Computed values

Calculations on Nb2VW (P4/mmm) with MACE-MPA-0 (machine-learned potential) yield a C$_{44}$ of 15.92 GPa, a VRH Poisson's ratio of 0.405, a speed of sound (longitudinal, polycrystalline) of 4.846 km/s, a S-wave velocity of the polycrystalline material of 1.936 km/s and a Debye temperature from elastic constants of 256.4 K.

Calculations on FeCo$_{4}$Pt (P6/mmm, hexagonal) (+3% shear deformation between [0001] and [11$\bar{2}$0]) with DFT-HSE06 yield a calculated E$_{gap}$ of 0.0 eV.

With r²SCAN+SOC, we obtain for Zr$_{6}$FeCd$_{5}$ (Immm, orthorhombic) a density of electronic states g(E) within roughly 0.4 eV on either side of the Fermi level of 0.694 states/eV per atom.

With EAM (force field), we obtain for Fe$_{3}$Pt$_{2}$Pd$_{3}$ (P$\bar{4}$m2, tetragonal) a C$_{44}$ of 91.64 GPa, a VRH Poisson's ratio of 0.374, a speed of sound (longitudinal, polycrystalline) of 4.648 km/s, a S-wave velocity of the polycrystalline material of 2.085 km/s and a Debye temperature from elastic constants of 294.7 K.

Calculations on IrCoCu2Al6 (P3m1) with DFT-PBEsol yield an atomic volume of 15 A^3/atom.

Calculations on Co$_{3}$Cu$_{2}$Pd$_{2}$Ni (P$\bar{4}$m2, tetragonal) (lattice parameters set to Co$_{3}$Pt$_{2}$Pd$_{2}$Ni values) with v2-sregTM yield a net spin moment of 0.8 μB/atom.

Calculations on C$_{4}$H$_{3}$P$_{3}$ (Pc, monoclinic) with HSE06+D3 yield a calculated smallest direct gap of 2.850 eV.

With PET-MAD-S 1.6 (machine-learned potential), we obtain for Pb$_{3}$MgS$_{4}$ (P4/mmm, tetragonal) an incompressibility of 57 GPa.